{"compound": "F2 O2 Pt1 Sr2", "space_group": "I4/mmm, tetragonal", "method": "DFT (r2SCAN)", "density [g/cm³]": 6.894, "mean distance to the nearest neighbour [Å]": 2.293, "lattice constant a [Å]": 4.068, "lattice constant c [Å]": 12.82, "mean distance from the Sr site to its 8 nearest neighbours [Å]": 2.593}